DFT results

Crystal  Method  Remark  n-type barrier height [eV]  p-type barrier height [eV]
Ca2N on top of 3C-SiC(100)  r²SCAN with HSE06 band edges  this method failed its lab check  0.56  1.66